Task: estimate the r2SCAN+rVV10 result for the etch step (*C)3SiH + HF(g) + H2O(g) → (*C)3SiF + H2(g) + H2O(g) (HF replacing H, with H2O as the proton's relay) on 4H-SiC(0001) slab whose top-layer Si atoms are each capped with a single H (simulation cell of 0.98 nm²) (remark: on the hexagonally stacked one of this polytype's two terraces).
Answer: lower bound on the transition state's imaginary frequency 383 cm-1